DFT results

VASP (PBE-D3) predicts that AlPO4 (framework type CAN) at T = 293 K and p = 1.8 bar (CF4 diluted to 10% in N2) has a selectivity of 6.82.
Our DFT code (PBE-D4) gives SiO2 with the STF topology at 309 K and 1 bar (SF6 diluted to 10% in N2) a selectivity of 1370.